Calculated properties

Crystal; Case; Method; Remark; Result
H interstitial near the amorphous Al₂O₃/monolayer WSe₂ interface; 0.4 Å inside 1L WSe₂ from interface #2, 1 O neighbours at charge +1, 1 Al neighbours at charge -1; r²SCAN+rVV10; "one site in one model; includes a wider rearrangement of the stack; not converged with the cell's size; its depth differs with its charge; the same calculation in HSE06 missed its lab check"; thermodynamic charge transition level ε(+1/-1) relative to the valence band maximum of monolayer WSe₂ 1.04 eV
a Se vacancy with added NH near the interface of amorphous HfO2 on monolayer WSe2; 1.6 Å into the monolayer WSe2 from interface 1; HISS; "one site in one model; the passivant doesn't stay bonded at the defect; the same calculation in HSE06 missed its lab check"; thermodynamic charge transition level ε(0/-2) relative to the valence band maximum of monolayer WSe₂ 1.79 eV